Calculated properties

Formula & Symmetry & Case & Method & Result \\
\hline
trigonal Pb$_{4}$SiC$_{3}$ & P3m1 & - & rev-vdW-DF2 & average volume per atom 21.1 Å^3/atom \\
trigonal InGaNAs & P3m1 & -1.2% uniaxial strain along [11-20] & DFT (PBEsol) & calculated band gap 0.00 eV \\